Relaxed structures from a DFT study of an O vacancy near the interface of amorphous La2O3 on amorphous SiO2

They can include metastable forms and reference structures, such as a clean host or a free molecule. Learned potentials proposed many of the starting structures, and made any amorphous part.

A reaction's end (H2La36O123Si35), relaxed in r2SCAN:
196
Lattice="11 0 0 0 11 0 0 0 26.0342" pbc="T T T"
La 4.906 10.45 0.045
Si 1.349 3.892 0.07
O 5.704 8.093 0.262
O 0.925 8.205 0.33
La 1.334 0.857 0.474
O 7.405 10.83 0.56
O 9.965 0.438 0.804
La 8.708 2.985 0.763
O 2.725 3.352 0.822
O 0.109 3.292 0.924
La 10.315 6.451 0.889
O 3.021 10.43 1.077
La 2.8 7.054 1.373
O 6.072 3.286 1.535
O 8.779 4.986 2.167
O 5.392 10.572 2.424
La 7.247 8.997 2.466
O 0.894 6.11 2.575
O 9.521 8.319 2.579
O 8.59 2.04 2.843
La 6.469 5.335 2.785
O 1.282 0.885 2.928
O 4.114 5.765 2.908
La 10.04 0.033 3.282
La 2.754 3.854 3.297
La 6.335 1.565 3.421
O 2.699 8.296 3.394
La 3.167 10.608 3.463
O 6.405 7.501 4.026
O 4 2.156 4.082
La 9.671 3.915 4.178
La 0.211 7.58 4.22
O 7.909 10.277 4.368
O 6.938 4.042 4.537
O 1.021 3.667 4.823
O 10.132 1.668 5.031
La 4.026 7.166 4.964
O 0.284 9.853 4.958
O 3.6 4.933 5.573
O 10.035 5.779 5.609
La 1.297 1.494 5.685
O 6.304 1.428 5.754
O 3.028 10.64 5.958
O 1.822 7.357 6.106
La 7.454 8.52 6.072
La 5.342 3.496 6.217
La 8.45 1.002 6.438
La 1.464 5.102 6.745
O 5.295 8.167 6.857
La 1.317 9.44 7.077
O 1.611 2.737 7.643
O 8.756 3.075 7.616
O 7.412 10.289 7.629
La 4.885 10.541 7.683
O 10.617 0.265 7.8
La 8.835 5.595 7.787
O 8.947 7.931 7.788
O 6.253 4.942 8.017
O 5.089 1.995 8.334
O 10.934 5.133 8.589
O 2.816 9.975 8.66
O 2.93 5.372 8.833
La 4.86 6.774 9.04
La 10.659 2.621 9.056
La 9.324 9.821 9.177
La 7.055 2.983 9.309
La 3.216 2.92 9.381
O 5.202 9.102 9.779
O 8.894 1.364 10.059
O 8.413 4.73 10.1
La 1.187 5.996 10.43
O 0.162 8.636 10.51
O 1.214 3.614 10.675
O 2.64 1.199 10.925
La 2.826 9.791 10.877
O 3.184 7.258 11.101
O 6.122 6.571 11.164
O 8.514 9.845 11.439
O 4.235 3.802 11.524
H 9.886 3.507 11.564
O 6.675 2.543 11.689
La 6.376 8.861 11.685
La 8.005 5.359 12.17
La 8.58 1.118 12.262
H 9.709 3.424 12.321
O 4.852 10.557 12.396
Si 5.428 3.215 12.474
La 2.004 2.57 12.572
O 10.633 6.245 12.601
La 10.312 8.739 12.657
La 4.234 6.124 12.791
O 10.998 1.47 13.046
O 1.915 5.052 13.14
O 1.565 9.72 13.074
O 5.981 4.492 13.29
O 4.651 2.082 13.395
O 8.165 7.603 13.356
Si 4.769 0.471 13.698
Si 0.531 5.591 13.796
O 5.66 7.746 13.895
O 9.551 10.661 14.049
O 3.378 0.186 14.488
Si 10.611 0.791 14.494
Si 2.074 10.203 14.514
O 6.14 0.3 14.588
Si 9.339 3.427 14.613
O 10.702 4.446 14.597
Si 7.114 7.741 14.599
O 0.927 6.814 14.87
O 0.919 0.121 15.23
O 9.95 2.034 15.341
O 3.499 6.333 15.403
O 2.503 8.875 15.359
O 7.366 9.12 15.434
O 8.265 4.065 15.725
O 7.386 6.554 15.674
Si 2.197 7.34 15.724
Si 6.715 10.509 15.898
O 5.62 4.733 16.197
Si 7.223 5.111 16.364
Si 4.214 5.401 16.59
O 7.809 0.395 16.696
O 3.083 4.296 16.95
O 5.448 10.258 16.878
O 2.052 7.305 17.341
O 0.949 2.885 17.747
O 4.454 6.406 17.838
Si 8.268 1.155 18.041
O 7.57 5.171 17.967
O 9.875 1.327 18.155
O 7.545 2.595 18.186
Si 2.359 3.533 18.179
Si 3.306 7.426 18.383
Si 5.165 9.882 18.418
O 3.887 8.912 18.48
O 3.392 2.377 18.631
Si 10.732 2.557 18.771
O 9.738 3.835 18.927
Si 8.116 3.951 18.88
O 6.499 9.159 19.039
O 4.808 0.222 19.256
O 7.818 0.356 19.365
O 1.957 4.544 19.391
Si 3.746 1.306 19.785
O 2.851 6.951 19.834
Si 7.576 9.912 20.001
O 0.357 2.19 20.234
O 9.026 9.212 20.228
O 2.408 0.537 20.27
O 7.584 4.071 20.405
Si 2.506 5.542 20.534
O 4.385 2.166 21.008
Si 1.083 1.013 21.089
O 3.848 4.833 21.087
O 0.318 8.215 21.201
O 0.02 10.81 21.172
Si 10.236 9.412 21.314
O 6.802 10.103 21.401
O 1.486 5.942 21.74
Si 4.38 3.534 21.869
Si 7.434 3.82 21.985
Si 1.327 7.494 22.249
O 2.852 8.107 22.244
O 5.86 3.848 22.397
O 1.62 1.536 22.527
O 8.013 2.371 22.467
O 8.13 5.01 22.809
O 9.523 9.398 22.755
Si 6.292 10.09 22.898
O 4.737 9.701 23.117
O 3.468 3.34 23.196
Si 3.861 8.37 23.46
O 6.378 0.559 23.568
Si 2.438 2.183 23.774
O 4.906 7.196 23.811
O 0.807 7.777 23.752
O 7.155 9.037 23.768
Si 7.565 1.653 23.863
O 8.97 7.125 24.04
Si 8.738 8.702 23.955
Si 8.296 5.661 24.279
O 8.807 0.846 24.544
O 1.336 2.964 24.695
O 0.961 10.35 24.736
O 3.366 1.326 24.785
O 3.029 8.658 24.835
O 7 2.707 24.916
Si 1.323 8.832 24.944
O 6.85 5.928 25.007
O 9.215 4.877 25.299
Si 5.514 6.825 25.3
O 9.189 9.309 25.381
La 4.868 3.505 25.685
O 1.357 5.468 25.914
Si 8.841 10.838 25.866
O 4.514 5.779 26.01

A reaction's end (H2La36O123Si35), relaxed in r2SCAN:
196
Lattice="11 0 0 0 11 0 0 0 26.0342" pbc="T T T"
Si 1.352 3.882 0.045
La 4.863 10.417 0.107
O 5.705 8.068 0.26
O 0.941 8.167 0.371
La 1.317 0.87 0.481
O 7.395 10.813 0.583
La 8.696 2.968 0.743
O 9.963 0.399 0.82
O 2.713 3.334 0.814
O 0.098 3.305 0.892
La 10.319 6.4 0.883
O 2.972 10.454 1.123
La 2.816 6.951 1.376
O 6.119 3.201 1.507
O 8.753 4.953 2.149
La 7.252 8.906 2.398
O 5.355 10.493 2.442
O 9.514 8.226 2.538
O 0.905 6.027 2.57
O 8.623 2.027 2.818
La 6.443 5.242 2.777
O 1.313 1.01 2.932
O 4.086 5.635 2.917
La 10.05 0.044 3.301
La 2.667 3.718 3.322
La 6.384 1.43 3.42
O 2.749 8.233 3.37
La 3.059 10.585 3.519
O 6.395 7.438 3.992
O 4.14 2.199 4.068
La 9.623 3.87 4.177
La 0.225 7.554 4.155
O 7.902 10.251 4.253
O 6.998 4.005 4.56
O 0.477 9.843 4.787
O 0.957 3.576 4.902
La 4.026 7.06 4.933
O 10.031 1.612 5.076
O 3.525 4.837 5.587
O 10.062 5.767 5.576
O 6.306 1.325 5.773
La 1.142 1.463 5.911
O 1.828 7.3 6.023
La 7.394 8.604 5.99
O 2.996 10.76 6.037
La 5.296 3.409 6.117
La 8.443 1.073 6.607
La 1.377 5.102 6.728
O 5.247 8.196 6.819
La 1.353 9.349 7.026
O 10.62 0.002 7.591
O 8.662 3.199 7.579
La 8.75 5.664 7.644
O 8.919 7.969 7.649
O 7.354 10.28 7.631
La 4.877 10.573 7.675
O 1.382 2.812 7.817
O 6.169 4.994 8.002
O 4.997 2.047 8.285
O 10.871 5.343 8.607
O 2.852 9.716 8.661
O 2.902 5.508 8.819
La 4.85 6.863 8.987
La 9.316 9.784 9.097
La 6.931 3.075 9.241
La 3.134 3.049 9.347
La 10.459 3.061 9.371
O 8.818 1.308 9.836
O 5.267 9.175 9.804
O 8.435 4.792 9.955
La 1.215 6.226 10.386
O 0.173 8.578 10.517
O 1.272 3.813 10.741
O 2.638 1.267 10.875
La 2.89 9.856 10.879
O 6.194 6.59 11.137
O 3.253 7.342 11.173
O 8.568 9.836 11.404
O 4.295 3.839 11.514
O 6.694 2.52 11.633
H 9.54 3.259 11.615
La 6.414 8.879 11.687
La 8.099 5.347 12.037
La 8.648 1.156 12.082
Si 5.486 3.223 12.447
O 4.87 10.574 12.426
La 2.047 2.633 12.558
O 10.724 6.275 12.605
La 10.319 8.769 12.653
La 4.309 6.124 12.779
O 0.034 1.588 13.107
O 1.566 9.781 13.06
O 6.109 4.479 13.25
O 1.989 5.041 13.292
O 4.693 2.115 13.386
O 8.231 7.57 13.368
H 8.774 3.273 13.569
Si 4.783 0.506 13.714
Si 0.592 5.64 13.818
O 5.714 7.724 13.902
O 9.543 10.741 14.002
O 3.367 0.253 14.481
Si 10.626 0.822 14.483
Si 2.078 10.247 14.505
O 6.129 0.333 14.634
O 10.672 4.526 14.617
Si 7.17 7.738 14.594
Si 9.459 3.482 14.87
O 0.937 6.851 14.913
O 0.905 0.127 15.242
O 2.525 8.919 15.343
O 9.977 2.049 15.411
O 3.526 6.388 15.423
O 7.411 9.142 15.392
O 7.436 6.589 15.723
Si 2.224 7.391 15.736
O 8.268 4.097 15.774
Si 6.731 10.502 15.9
O 5.63 4.779 16.205
Si 7.218 5.163 16.413
Si 4.214 5.438 16.604
O 7.82 0.38 16.72
O 3.084 4.327 16.95
O 5.47 10.2 16.875
O 2.072 7.36 17.353
O 0.95 2.906 17.744
O 4.456 6.42 17.869
O 7.572 5.175 18.006
Si 8.28 1.144 18.062
O 9.889 1.327 18.165
O 7.563 2.592 18.175
Si 2.366 3.551 18.179
Si 3.311 7.446 18.414
Si 5.188 9.881 18.427
O 3.903 8.925 18.533
O 3.399 2.39 18.61
Si 10.747 2.556 18.783
O 9.746 3.833 18.929
Si 8.122 3.937 18.899
O 6.521 9.165 19.053
O 4.839 0.25 19.222
O 7.84 0.362 19.395
O 1.963 4.549 19.399
Si 3.764 1.317 19.763
O 2.836 6.956 19.852
Si 7.584 9.916 20.03
O 2.431 0.537 20.244
O 0.38 2.186 20.236
O 9.026 9.206 20.26
O 7.584 4.032 20.414
Si 2.505 5.543 20.553
O 4.398 2.177 20.985
Si 1.109 0.995 21.078
O 3.851 4.837 21.098
O 0.045 10.793 21.145
O 0.306 8.195 21.239
Si 10.245 9.41 21.337
O 6.786 10.112 21.413
O 1.482 5.927 21.759
Si 4.387 3.531 21.869
Si 7.44 3.787 21.997
Si 1.319 7.476 22.287
O 2.841 8.091 22.272
O 5.867 3.84 22.399
O 1.642 1.499 22.52
O 8.009 2.329 22.461
O 8.156 4.979 22.794
O 9.54 9.439 22.781
Si 6.286 10.067 22.916
O 4.734 9.672 23.131
O 3.476 3.314 23.19
Si 3.854 8.349 23.487
O 6.375 0.53 23.595
O 7.161 8.996 23.748
Si 2.447 2.158 23.771
O 4.886 7.16 23.827
O 0.809 7.753 23.792
Si 7.564 1.625 23.868
Si 8.748 8.69 23.95
O 9.008 7.115 23.976
Si 8.329 5.658 24.251
O 8.801 0.825 24.566
O 1.338 2.946 24.675
O 3.367 1.304 24.789
O 0.952 10.32 24.769
O 7.005 2.709 24.889
O 3.033 8.645 24.868
O 6.893 5.953 24.978
Si 1.326 8.807 24.989
O 9.238 4.87 25.274
Si 5.536 6.796 25.299
O 9.161 9.278 25.396
La 4.869 3.44 25.703
O 1.381 5.455 25.875
Si 8.83 10.812 25.887
O 4.582 5.724 26.032

A reaction's end (H2La36O123Si35), relaxed in r2SCAN:
196
Lattice="11 0 0 0 11 0 0 0 26.0342" pbc="T T T"
Si 1.346 3.891 0.068
La 4.892 10.444 0.06
O 5.715 8.094 0.255
O 0.928 8.196 0.346
La 1.325 0.863 0.473
O 7.395 10.838 0.573
O 9.96 0.426 0.81
La 8.695 2.983 0.757
O 2.716 3.351 0.83
O 0.099 3.292 0.911
La 10.306 6.443 0.896
O 3.009 10.448 1.091
La 2.792 7.014 1.383
O 6.086 3.258 1.533
O 8.761 4.981 2.17
O 5.381 10.543 2.439
La 7.243 8.971 2.453
O 0.877 6.082 2.59
O 9.522 8.302 2.585
O 8.6 2.037 2.837
La 6.455 5.294 2.805
O 1.286 0.918 2.936
O 4.094 5.719 2.921
La 10.045 0.029 3.286
La 2.731 3.798 3.321
La 6.354 1.514 3.434
O 2.692 8.276 3.394
La 3.135 10.606 3.481
O 6.398 7.476 4.019
O 4.063 2.17 4.081
La 9.665 3.9 4.178
La 0.209 7.568 4.223
O 7.9 10.277 4.345
O 6.97 4.01 4.564
O 1.014 3.63 4.876
O 0.316 9.842 4.941
O 10.102 1.652 5.037
La 4.017 7.14 4.957
O 3.606 4.905 5.604
O 10.017 5.763 5.625
O 6.278 1.376 5.789
La 1.224 1.474 5.793
O 3.023 10.651 5.959
O 1.824 7.337 6.111
La 7.428 8.523 6.061
La 5.346 3.463 6.213
La 8.451 1.002 6.475
La 1.465 5.086 6.773
O 5.272 8.164 6.84
La 1.333 9.42 7.08
O 8.734 3.077 7.619
O 7.398 10.278 7.639
O 10.596 0.183 7.737
O 1.518 2.747 7.733
La 4.881 10.564 7.656
La 8.834 5.584 7.767
O 8.898 7.905 7.776
O 6.306 4.945 8.068
O 5.04 2.013 8.333
O 10.932 5.192 8.608
O 2.802 10.065 8.665
O 2.93 5.36 8.851
La 4.861 6.761 9.028
La 10.578 2.753 9.2
La 9.323 9.792 9.154
La 7.026 2.967 9.313
La 3.169 2.901 9.42
O 5.181 9.094 9.767
O 8.849 1.333 10.065
O 8.615 4.503 10.205
La 1.189 6.053 10.446
O 0.161 8.553 10.476
O 1.154 3.649 10.752
La 2.88 9.818 10.874
O 2.634 1.222 10.994
O 6.169 6.534 11.109
O 3.221 7.269 11.108
O 8.514 9.802 11.412
O 4.194 3.806 11.552
O 6.604 2.483 11.658
La 6.385 8.823 11.654
La 8.501 1.063 12.248
La 8.043 5.335 12.165
O 4.902 10.574 12.355
Si 5.402 3.199 12.469
La 1.963 2.593 12.625
O 10.661 6.244 12.612
La 10.323 8.72 12.633
La 4.247 6.111 12.794
O 10.925 1.454 12.916
O 1.589 9.688 13.05
O 1.956 5.082 13.172
O 6 4.472 13.261
O 8.191 7.592 13.332
O 4.641 2.077 13.415
Si 4.796 0.462 13.676
Si 0.556 5.595 13.811
O 5.689 7.736 13.874
O 9.567 10.616 14.014
Si 10.596 0.794 14.392
O 3.427 0.123 14.474
O 6.182 0.279 14.547
Si 9.34 3.458 14.503
Si 2.081 10.205 14.484
O 10.747 4.416 14.58
Si 7.146 7.739 14.577
O 0.917 6.806 14.906
O 0.95 0.212 15.119
O 9.892 2.026 15.211
O 3.504 6.377 15.413
O 2.433 8.902 15.397
O 7.401 9.116 15.408
O 8.264 4.067 15.649
O 7.427 6.564 15.659
Si 2.183 7.355 15.749
Si 6.736 10.497 15.873
O 5.633 4.779 16.17
H 5.234 2.305 16.267
Si 7.249 5.115 16.329
H 4.774 1.808 16.57
Si 4.229 5.437 16.59
O 7.818 0.388 16.681
O 5.466 10.221 16.845
O 3.106 4.325 16.954
O 2.06 7.309 17.369
O 0.964 2.906 17.72
O 4.475 6.43 17.845
O 7.6 5.162 17.931
Si 8.287 1.157 18.016
O 9.897 1.337 18.106
O 7.563 2.595 18.161
Si 2.36 3.57 18.177
Si 3.322 7.44 18.4
Si 5.176 9.893 18.396
O 3.893 8.931 18.487
O 3.378 2.423 18.672
Si 10.751 2.559 18.743
O 9.755 3.832 18.916
Si 8.133 3.948 18.86
O 6.506 9.183 19.039
O 4.818 0.258 19.195
O 7.855 0.366 19.351
O 1.927 4.592 19.369
Si 3.758 1.317 19.781
O 2.885 6.963 19.856
Si 7.581 9.934 20.003
O 0.38 2.179 20.2
O 9.02 9.217 20.249
O 2.432 0.528 20.27
O 7.6 4.068 20.386
Si 2.502 5.551 20.533
O 4.414 2.145 21.017
Si 1.1 1.01 21.075
O 3.827 4.8 21.069
O 0.31 8.214 21.215
O 0.033 10.811 21.163
Si 10.239 9.421 21.325
O 6.792 10.149 21.392
O 1.489 5.949 21.744
Si 4.39 3.523 21.863
Si 7.443 3.821 21.968
Si 1.323 7.497 22.262
O 2.843 8.12 22.255
O 5.869 3.87 22.371
O 1.627 1.545 22.514
O 8.005 2.365 22.457
O 8.15 5.002 22.797
O 9.537 9.424 22.771
Si 6.287 10.1 22.892
O 4.735 9.703 23.115
O 3.49 3.329 23.199
Si 3.856 8.377 23.468
O 6.372 0.56 23.583
O 7.155 9.032 23.738
Si 2.443 2.182 23.77
O 4.892 7.195 23.817
O 0.808 7.771 23.768
Si 7.559 1.658 23.861
Si 8.736 8.706 23.948
O 8.975 7.13 24.016
Si 8.303 5.665 24.264
O 8.797 0.855 24.556
O 1.344 2.972 24.688
O 0.95 10.342 24.75
O 3.357 1.318 24.787
O 3.029 8.667 24.847
O 6.995 2.724 24.902
O 6.854 5.935 24.982
Si 1.322 8.826 24.96
O 9.215 4.887 25.297
Si 5.52 6.823 25.297
O 9.162 9.306 25.386
La 4.864 3.494 25.697
O 1.357 5.468 25.918
Si 8.828 10.839 25.873
O 4.535 5.773 26.023

A reaction's end (H2La36O123Si35), relaxed in r2SCAN:
196
Lattice="11 0 0 0 11 0 0 0 26.0342" pbc="T T T"
Si 1.345 3.892 0.082
La 4.883 10.448 0.054
O 5.713 8.092 0.254
O 0.919 8.192 0.325
La 1.313 0.855 0.474
O 7.385 10.841 0.561
O 9.947 0.437 0.811
La 8.684 2.985 0.763
O 2.715 3.359 0.846
O 0.094 3.288 0.916
La 10.298 6.447 0.892
O 2.997 10.432 1.087
La 2.781 7.027 1.384
O 6.094 3.275 1.546
O 8.757 4.993 2.173
O 5.374 10.56 2.433
La 7.232 8.986 2.455
O 0.862 6.095 2.591
O 9.512 8.33 2.596
O 8.591 2.043 2.845
La 6.458 5.307 2.824
O 1.267 0.904 2.933
O 4.094 5.737 2.921
La 10.028 0.038 3.293
La 2.737 3.815 3.327
O 2.674 8.285 3.4
La 6.342 1.526 3.452
La 3.132 10.617 3.474
O 6.391 7.492 4.029
O 4.041 2.159 4.068
La 9.671 3.91 4.176
La 0.196 7.58 4.23
O 7.874 10.302 4.348
O 6.964 4.011 4.578
O 1.014 3.636 4.875
O 10.092 1.668 5.05
La 4.004 7.158 4.961
O 0.283 9.852 4.971
O 3.603 4.92 5.608
O 10.022 5.768 5.624
O 6.24 1.378 5.814
La 1.221 1.485 5.79
O 3.011 10.651 5.95
O 1.815 7.354 6.126
La 7.41 8.547 6.068
La 5.346 3.491 6.244
La 8.431 1.025 6.483
La 1.453 5.096 6.778
O 5.25 8.185 6.846
La 1.319 9.439 7.085
O 8.699 3.095 7.631
La 4.867 10.607 7.641
O 1.519 2.754 7.729
O 7.384 10.3 7.65
O 10.572 0.218 7.765
La 8.815 5.6 7.774
O 8.883 7.926 7.773
O 6.274 4.971 8.063
O 5.034 2.039 8.359
O 10.915 5.191 8.605
O 2.77 10.155 8.667
O 2.907 5.367 8.855
La 4.827 6.782 9.015
La 10.564 2.739 9.182
La 9.306 9.809 9.163
La 3.152 2.918 9.437
La 7.017 2.99 9.354
O 5.14 9.137 9.762
O 8.826 1.382 10.08
O 8.558 4.603 10.181
La 1.145 6.061 10.453
O 0.085 8.532 10.48
O 1.12 3.646 10.752
La 2.904 9.867 10.864
O 2.632 1.249 11.029
O 6.147 6.578 11.095
O 3.191 7.293 11.072
O 8.505 9.827 11.435
O 4.2 3.842 11.56
La 6.367 8.869 11.636
O 6.627 2.558 11.718
La 7.985 5.421 12.142
La 8.485 1.061 12.298
O 4.969 10.673 12.328
Si 5.396 3.252 12.505
La 1.926 2.623 12.644
O 10.599 6.261 12.634
La 10.301 8.734 12.651
La 4.201 6.152 12.769
O 10.93 1.415 12.97
H 9.22 3.511 13.039
O 1.601 9.639 13.016
O 1.908 5.11 13.123
O 5.981 4.542 13.285
O 8.138 7.626 13.349
O 4.617 2.134 13.447
Si 4.802 0.515 13.673
Si 0.503 5.571 13.806
O 5.628 7.808 13.835
O 9.549 10.636 14.088
H 8.159 2.293 14.325
O 3.429 0.097 14.423
Si 10.649 0.752 14.457
O 10.723 4.353 14.524
Si 2.117 10.132 14.45
O 6.155 0.355 14.585
Si 9.349 3.295 14.611
Si 7.069 7.793 14.572
O 0.904 6.747 14.929
O 0.978 0.076 15.142
O 10.19 2.05 15.345
O 2.514 8.81 15.318
O 3.515 6.291 15.391
O 7.343 9.165 15.397
O 8.328 4.26 15.496
O 7.28 6.636 15.686
Si 2.204 7.286 15.725
Si 6.73 10.559 15.886
O 5.66 4.695 16.178
Si 7.247 5.151 16.293
Si 4.251 5.363 16.571
O 7.859 0.399 16.686
O 3.126 4.253 16.934
O 5.472 10.322 16.882
O 2.09 7.277 17.344
O 1 2.842 17.753
O 4.492 6.369 17.819
O 7.66 5.164 17.88
Si 8.303 1.156 18.035
O 7.605 2.614 18.124
O 9.91 1.311 18.173
Si 2.397 3.521 18.179
Si 3.356 7.402 18.368
O 3.936 8.889 18.436
Si 5.191 9.888 18.405
O 3.434 2.387 18.671
Si 10.775 2.544 18.772
Si 8.174 3.961 18.835
O 9.794 3.836 18.894
O 6.532 9.172 19.02
O 4.812 0.2 19.277
O 7.812 0.388 19.363
O 1.969 4.567 19.352
Si 3.763 1.292 19.809
O 2.918 6.945 19.831
Si 7.587 9.936 19.996
O 0.38 2.202 20.249
O 9.042 9.25 20.225
O 2.413 0.532 20.278
O 7.638 4.081 20.363
Si 2.518 5.542 20.517
O 4.402 2.131 21.046
Si 1.1 1.022 21.106
O 3.828 4.793 21.086
O 0.323 8.233 21.194
O 0.027 10.83 21.205
Si 10.243 9.431 21.323
O 6.8 10.108 21.39
O 1.489 5.956 21.71
Si 4.4 3.519 21.874
Si 7.464 3.833 21.948
Si 1.331 7.503 22.238
O 2.853 8.119 22.237
O 5.889 3.872 22.339
O 1.652 1.55 22.537
O 8.026 2.383 22.451
O 8.153 5.02 22.786
O 9.523 9.397 22.758
Si 6.288 10.103 22.888
O 4.734 9.712 23.112
O 3.522 3.33 23.227
O 6.378 0.576 23.547
Si 3.858 8.381 23.457
O 0.811 7.772 23.744
Si 7.562 1.671 23.849
Si 2.464 2.187 23.791
O 4.897 7.203 23.809
O 7.148 9.047 23.758
O 8.959 7.131 24.049
Si 8.728 8.707 23.956
Si 8.29 5.66 24.267
O 8.794 0.863 24.549
O 1.358 2.976 24.7
O 0.947 10.343 24.739
O 3.37 1.318 24.811
O 3.025 8.668 24.832
O 6.987 2.727 24.894
Si 1.318 8.825 24.942
O 6.833 5.915 24.98
O 9.202 4.878 25.297
Si 5.509 6.824 25.294
O 9.17 9.319 25.383
La 4.867 3.506 25.715
O 1.346 5.469 25.928
Si 8.821 10.848 25.868
O 4.509 5.784 26.013

A reaction's end (H2La36O123Si35), relaxed in HSE06:
196
Lattice="11 0 0 0 11 0 0 0 26.0342" pbc="T T T"
Si 1.354 3.879 0.076
La 4.931 10.456 0.056
O 5.655 8.117 0.253
O 0.956 8.197 0.3
La 1.341 0.851 0.471
O 7.415 10.796 0.572
O 9.971 0.416 0.837
La 8.732 3.007 0.792
O 2.724 3.347 0.843
O 0.114 3.236 0.893
La 10.332 6.477 0.909
O 3.047 10.45 1.078
La 2.813 7.094 1.381
O 6.053 3.358 1.564
O 8.835 4.954 2.213
O 5.411 10.652 2.436
O 9.484 8.24 2.55
La 7.262 9.056 2.541
O 0.939 6.185 2.575
La 6.508 5.411 2.779
O 1.279 0.835 2.928
O 8.57 2.046 2.874
O 4.148 5.798 2.91
La 10.069 0.055 3.301
La 2.781 3.942 3.299
La 6.3 1.672 3.396
O 2.797 8.332 3.382
La 3.201 10.607 3.437
O 6.396 7.54 4.046
O 3.918 2.188 4.129
La 9.632 3.905 4.234
La 0.144 7.545 4.242
O 7.965 10.223 4.439
O 6.9 4.143 4.52
O 1.021 3.746 4.788
O 0.237 9.782 4.929
O 10.199 1.669 5.041
La 4.024 7.179 4.966
La 1.409 1.572 5.576
O 3.6 4.96 5.579
O 9.982 5.791 5.633
O 6.418 1.566 5.675
O 3.009 10.665 5.962
O 1.786 7.358 6.087
La 7.43 8.491 6.127
La 5.363 3.545 6.224
La 8.469 0.955 6.403
La 1.477 5.117 6.753
O 5.27 8.157 6.883
La 1.308 9.475 7.023
O 1.644 2.718 7.585
O 8.783 3.034 7.621
O 7.381 10.292 7.61
O 10.593 0.21 7.839
La 8.848 5.574 7.836
La 4.857 10.466 7.756
O 8.866 7.891 7.869
O 6.269 4.921 8.016
O 5.108 1.976 8.308
O 10.95 5.109 8.593
O 2.806 9.856 8.658
O 2.945 5.328 8.83
La 10.689 2.533 8.979
La 4.855 6.749 9.071
La 9.303 9.804 9.204
La 3.23 2.867 9.341
La 7.079 2.942 9.287
O 5.198 9.071 9.789
O 8.93 1.369 10.069
O 8.364 4.715 10.122
La 1.218 5.887 10.44
O 0.138 8.758 10.54
O 1.227 3.549 10.622
O 2.626 1.143 10.861
La 2.733 9.737 10.874
O 3.163 7.2 11.107
O 6.086 6.564 11.183
O 8.455 9.849 11.444
H 9.973 3.641 11.513
O 4.211 3.753 11.49
O 6.628 2.447 11.642
La 6.339 8.853 11.708
La 8.587 1.123 12.244
H 9.806 3.485 12.247
La 7.976 5.354 12.172
Si 5.404 3.152 12.426
O 4.777 10.481 12.437
La 2.008 2.519 12.514
O 10.647 6.264 12.578
La 10.28 8.746 12.653
La 4.236 6.08 12.788
O 0 1.494 13.051
O 1.887 5.006 13.107
O 1.52 9.72 13.084
O 5.969 4.429 13.23
O 4.611 2.037 13.356
O 8.154 7.583 13.358
Si 4.716 0.435 13.708
Si 0.519 5.579 13.773
O 5.659 7.689 13.9
O 9.537 10.684 14.011
O 3.321 0.192 14.502
Si 10.592 0.806 14.486
Si 2.028 10.196 14.525
O 6.077 0.286 14.608
Si 9.307 3.431 14.591
O 10.659 4.46 14.567
Si 7.109 7.726 14.604
O 0.934 6.782 14.858
O 0.871 0.106 15.241
O 9.924 2.044 15.325
O 3.49 6.323 15.398
O 2.471 8.863 15.35
O 7.346 9.127 15.404
O 8.249 4.074 15.717
O 7.398 6.569 15.705
Si 2.187 7.325 15.716
Si 6.696 10.505 15.899
O 5.625 4.755 16.196
Si 7.228 5.119 16.379
Si 4.214 5.408 16.591
O 7.795 0.413 16.666
O 5.466 10.23 16.912
O 3.097 4.297 16.964
O 2.049 7.303 17.333
O 0.959 2.88 17.748
O 4.452 6.423 17.827
Si 8.272 1.155 18.015
O 7.576 5.162 17.981
O 9.877 1.331 18.134
O 7.555 2.592 18.202
Si 2.37 3.523 18.182
Si 3.298 7.428 18.377
Si 5.165 9.867 18.448
O 3.877 8.911 18.494
O 3.398 2.361 18.618
Si 10.738 2.55 18.763
O 9.752 3.831 18.919
Si 8.133 3.945 18.891
O 6.482 9.138 19.093
O 4.809 0.214 19.27
O 7.826 0.326 19.316
O 1.97 4.52 19.403
Si 3.752 1.307 19.784
O 2.843 6.936 19.818
Si 7.588 9.91 20.002
O 0.351 2.176 20.227
O 9.037 9.212 20.222
O 2.416 0.548 20.28
O 7.632 4.066 20.426
Si 2.51 5.535 20.533
O 4.393 2.182 20.991
Si 1.089 1.016 21.093
O 3.851 4.84 21.096
O 0.329 8.217 21.181
O 0.035 10.807 21.176
Si 10.249 9.412 21.304
O 6.852 10.164 21.409
O 1.493 5.95 21.734
Si 4.393 3.539 21.862
Si 7.451 3.83 22.004
Si 1.343 7.506 22.228
O 2.865 8.12 22.214
O 5.873 3.859 22.377
O 1.627 1.547 22.528
O 8.015 2.388 22.517
O 9.538 9.394 22.742
O 8.131 5.019 22.839
Si 6.315 10.108 22.893
O 4.76 9.713 23.07
O 3.496 3.33 23.194
Si 3.872 8.398 23.427
O 6.394 0.558 23.602
O 0.831 7.799 23.728
O 7.17 9.041 23.75
Si 2.457 2.186 23.773
O 4.904 7.22 23.793
Si 7.561 1.668 23.908
Si 8.751 8.712 23.945
O 8.979 7.137 24.043
Si 8.286 5.689 24.301
O 8.81 0.882 24.595
O 1.365 2.978 24.69
O 3.373 1.334 24.792
O 3.042 8.702 24.795
O 0.964 10.36 24.75
Si 1.343 8.844 24.924
O 6.977 2.705 24.965
O 6.839 5.975 25.013
O 9.18 4.914 25.348
Si 5.49 6.853 25.287
O 9.206 9.329 25.36
La 4.854 3.534 25.713
Si 8.849 10.837 25.886
O 1.343 5.453 25.955
O 4.491 5.8 25.981
